Within r²SCAN+rVV10, an Au dopant on an In site in InAs is found to have a shortest Au–As separation, defect charge -1 of 2.51 Å and a magnitude of the Au displacement from its lattice site for defect charge -1 of 0.01 Å.